Simulation summary

Q: What does r2SCAN+rVV10 give for MoO2Br2 adsorbed on a full inhibitor layer of bis(dimethylamino)dimethylsilane (bound by SiMe2(NMe2)2 → SiC4H12N* + C2H6N*; 1.3 per nm²) on bare W(110) slab (simulation cell cross-section 1.48 nm²) (remark: not checked against measurements)?
A: The ΔE_ads for the molecularly adsorbed state (negative = stable) is -1.48 eV.

Q: What does HSE06-D3(BJ)//r2SCAN+rVV10 give for trimethylgallium adsorbed on a full inhibitor layer of (dimethylamino)trimethylsilane (bound by SiMe3(NMe2) + H* → SiC3H9* + C2H7N; 2.8 per nm²), less one molecule per cell, on a-SiO₂ (4.1 OH/nm²) (simulation cell cross-section 1.45 nm²) (remark: not checked against measurements; one patch of a glass that a learned potential made; the slab has a lower form)?
A: The ΔE_ads for the molecularly adsorbed state (negative = stable) is -0.63 eV.

Task: estimate the rev-vdW-DF2//r2SCAN+rVV10 result for tetrakis(dimethylamido)hafnium adsorbed on a full inhibitor layer of octylphosphonic acid (bound by OctPO3H2 + OH* → PC8H17O3* + H* + H2O; 5.0 per nm²) on amorphous HfO2 with 6.7 OH per nm² (1.19 nm² cell) (remark: not checked against measurements; one patch of a glass that a learned potential made; the reference layer relaxed to a lower form).
Answer: ΔE_ads for the molecularly adsorbed state (negative = stable) -0.53 eV

Task: estimate the rev-vdW-DF2//r2SCAN+rVV10 result for tricarbonyl(trimethylenemethane)ruthenium adsorbed on a full inhibitor layer of 3-hexyne (bound by hexyne + H* → C6H11*; 3.1 per nm²), less one molecule per cell, on TiN(111) + 1 ML O (next-layer N sites) + 1/3 ML H (on O) (simulation cell cross-section 1.62 nm²) (remark: not checked against measurements).
Answer: ΔE_ads for the molecularly adsorbed state (negative = stable) -0.40 eV